Calculated properties

According to r2SCAN+rVV10, Bi2 Te1 Y3 (space group P-3m1, No. 164) has an ε′(633 nm) of 11 and an imaginary part of the relative permittivity at 633 nm of 8.4.
According to r2SCAN meta-GGA, Co1 Hf1 Si2 Zr1 (space group C2/m, No. 12) has a Co-projected spin moment magnitude from a calculation with spin-orbit coupling of 0.84 μB.
At the HSE06 hybrid DFT level, C26H28Cl2CuN4O8 (space group P-1, No. 2) shows a largest unsigned sphere-projected magnetic moment among copper sites of 0.69 μB.
At the r2SCAN meta-GGA level, Sc2Ta4In3C3 (space group C2/c) shows a Sc-site V_zz of 1.49 ×10²¹ V/m², a Sc-site field-gradient asymmetry parameter of 0.59, a Sc quadrupolar coupling magnitude of 7.92 MHz and a highest ν_NQR(Sc) of 1.64 MHz.